Computed values

MgTiIrCu (F-43m); r2SCAN meta-GGA; Ti 3d partial density of states at the Fermi level per eV per Ti atom: 1.19; Ir 5d partial density of states at the Fermi level per eV per Ir atom: 0.29; Cu 3d partial density of states at the Fermi level per eV per Cu atom: 0.17
Pd<sub>3</sub>PtCu<sub>4</sub> (P4/mmm, no. 123); r2SCAN meta-GGA; Pd 4d partial density of states at the Fermi level per eV per Pd atom: 0.55; Pt 5d partial density of states at the Fermi level per eV per Pt atom: 0.67; Cu 3d partial density of states at the Fermi level per eV per Cu atom: 0.28
Mg<sub>3</sub>PdCu<sub>2</sub> (P4/mmm, no. 123); r2SCAN meta-GGA; Pd 4d partial density of states at the Fermi level per eV per Pd atom: 0.17; Cu 3d partial density of states at the Fermi level per eV per Cu atom: 0.062
Ni<sub>2</sub>IrSb<sub>6</sub> (P-31m, no. 162); r2SCAN meta-GGA; Ni 3d partial density of states at the Fermi level per eV per Ni atom: 0.14; Ir 5d partial density of states at the Fermi level per eV per Ir atom: 0.15; Sb 5s partial density of states at the Fermi level per eV per Sb atom: 0.016; Sb 5p partial density of states at the Fermi level per eV per Sb atom: 0.32
BaLa<sub>2</sub>Zn<sub>3</sub> (P4/mmm, no. 123); r2SCAN meta-GGA; Ba 5d partial density of states at the Fermi level per eV per Ba atom: 0.78; La 5d partial density of states at the Fermi level per eV per La atom: 1.04; La 4f partial density of states at the Fermi level per eV per La atom: 0.13; Zn 3d partial density of states at the Fermi level per eV per Zn atom: 0.011
Sc<sub>3</sub>Ir<sub>2</sub>Pt (P4/mmm, no. 123); r2SCAN meta-GGA; Sc 3d partial density of states at the Fermi level per eV per Sc atom: 0.24; Ir 5d partial density of states at the Fermi level per eV per Ir atom: 0.24; Pt 5d partial density of states at the Fermi level per eV per Pt atom: 0.25
PdSn3 (Cmcm); r2SCAN meta-GGA; Pd 4d partial density of states at the Fermi level per eV per Pd atom: 0.23; Sn 5s partial density of states at the Fermi level per eV per Sn atom: 0.10; Sn 5p partial density of states at the Fermi level per eV per Sn atom: 0.37
Ta<sub>5</sub>VMo<sub>6</sub> (Immm, no. 71); r2SCAN meta-GGA; Ta 5d partial density of states at the Fermi level per eV per Ta atom: 0.37; V 3d partial density of states at the Fermi level per eV per V atom: 0.59; Mo 4d partial density of states at the Fermi level per eV per Mo atom: 0.58
Y<sub>2</sub>CP (P1, no. 1); r2SCAN meta-GGA; Y 4d partial density of states at the Fermi level per eV per Y atom: 0.24; C 2p partial density of states at the Fermi level per eV per C atom: 0.16; P 3p partial density of states at the Fermi level per eV per P atom: 0.055
Sr<sub>2</sub>Rh (Fm-3m, no. 225); r2SCAN meta-GGA; Sr 4d partial density of states at the Fermi level per eV per Sr atom: 0.95; Rh 4d partial density of states at the Fermi level per eV per Rh atom: 0.51
Ca<sub>2</sub>RuO<sub>4</sub> (Cmce, no. 64); r2SCAN meta-GGA; Ca 3d partial density of states at the Fermi level per eV per Ca atom: 0.020; Ru 4d partial density of states at the Fermi level per eV per Ru atom: 0.85; O 2p partial density of states at the Fermi level per eV per O atom: 0.084
Cu<sub>2</sub>SnSiAs<sub>4</sub> (I-4, no. 82); r2SCAN meta-GGA; Cu 3d partial density of states at the Fermi level per eV per Cu atom: 0.38; Sn 5s partial density of states at the Fermi level per eV per Sn atom: 0.018; Sn 5p partial density of states at the Fermi level per eV per Sn atom: 0.22; Si 3p partial density of states at the Fermi level per eV per Si atom: 0.085; As 4s partial density of states at the Fermi level per eV per As atom: 0.028; As 4p partial density of states at the Fermi level per eV per As atom: 0.65